{"formula": "oxygen vacancy with adjacent nitrogen substitution (2 N for 2 O) close to the interface of amorphous SiO2 on amorphous InGaZnO4 (model 2)", "case": "3.2 angstroms inside the InGaZnO4 (amorphous) from interface 1", "xc": "TASK", "remark": "one site in one model; the glass itself may hold the carrier; involves a charge at which two N have bonded as N2 or its anion; the defect moves or rebonds away from this site; a nearby site is lower; a lower state of another sort isn't counted; includes a wider rearrangement of the stack; an unsure charge correction; the same calculation in HSE06 missed its lab check", "+6/0 CTL referenced to the VBM of amorphous InGaZnO4 [eV]": 1.80}
{"formula": "an O vacancy with 2 N in place of 2 O beside it near the interface of amorphous Al2O3 on amorphous InGaZnO4", "case": "0.4 Å into the amorphous Al2O3 from interface 2", "xc": "HISS", "remark": "one site in one model; involves a charge at which two N have bonded as N2 or its anion; includes a wider rearrangement of the stack; an unsure charge correction; the same calculation in HSE06 missed its lab check", "+6/+5 CTL referenced to the VBM of amorphous InGaZnO4 [eV]": 2.46, "+5/+3 CTL referenced to the VBM of amorphous InGaZnO4 [eV]": 2.53}